formula  space group  system  theory  result
Y3PdIn5  P-62m  +1.5% uniaxial strain along [1-100]  HSE  DOS near EF (about ±0.2 eV) 0.250 states/eV per atom; E_strain 1.714 meV per atom; σ (uniaxial, tension positive) 1.528 GPa
PuRh3 intermetallic  Pm-3m  under biaxial strain of +3% in the (110) plane, other dimensions fixed  r²SCAN  DOS near EF (about ±0.2 eV) 2.708 states/eV per atom; Fermi velocity averaged over the Fermi surface 1.614 10⁵ m/s; E_strain 38.95 meV per atom; mean in-plane normal stress in the tension-positive convention 12.12 GPa